First-principles data

r2SCAN+rVV10 with HSE06 band edges run on Ba2GeP2 (P21/c), As on P's site, site 4e at 0.24 0.1 0.67, in the growth that favours it most finished: formation energy (E_F = E_g/2) = 0.11 eV
r2SCAN with HSE06 band edges run on orthorhombic CN4Si2 (Aea2), B atom occupying a Si lattice site (B_Si), host decomposition products as atomic reservoirs (remark: further charges may be stable) finished: formation energy (E_F = E_g/2) = 1.18 eV
r2SCAN with HSE06 band edges run on In2S3 (I41/amd), In vacancy, site 8e at 0 0.25 0.2, in the growth that favours it most finished: formation energy (E_F = E_g/2) = 1.74 eV
r2SCAN with HSE06 band edges run on trigonal BiO6SbSn (P-31c), N atom occupying an O lattice site (N_O), at the defect's most favorable μ limit finished: formation energy (E_F = E_g/2) = 2.80 eV